Simulation summary

[rev-vdW-DF2] CF2 on the bare iridium (111) surface, 0.98 intact molecules per nm²: shortest C-Ir bond length between adsorbate and surface = 2.07 angstrom